First-principles data

compound, symmetry, case, theory, remark, result
MgCdZn2S4, No. 156, -, GLLB-SC, -, CBM effective mass 0.22 m0
Pt2GeSi, Pmc21, +3% biaxial strain in the (001) plane, r2SCAN, -, distance from Pt to its farthest first-shell neighbor 3.068 angstrom; out-of-plane strain normal to (001) -2.799 %
C, -, "freestanding sheet, uniaxial ΔL/L_0 = +0.5% along the in-plane direction orthogonal to a shortest lattice vector", rSCAN, "doubtful: the k-mesh, or the interpolation on it, may be too coarse", total energy per atom referenced to zero strain 0.106 meV atom⁻¹; uniaxial membrane stress (negative in compression) 1.311 N/m
HfZrO4, Pc, +1% uniaxial strain along [010], HSE06@PBE, -, theoretical minimum direct energy gap 6.213 eV
Ga5AlN5As, No. 8, -, r2SCAN, -, electronic density of states near the Fermi level (within about 0.4 eV) 0.045 states/eV per atom
SnPbSi, Cm, -, PBEsol, doubtful: it includes the strain energy of another functional's geometry, formation enthalpy 0.27 eV per atom
ordered Hf0.5Ti0.5Cl4, No. 3, -, PET-OMat-S+D3(BJ) (machine-learned potential), -, incompressibility 12 GPa
TiCr3N4, Pm-3m, -, PET-OMat-S (machine-learned potential), -, lowest zone-center optical phonon frequency (negative if imaginary) 87.37 cm⁻¹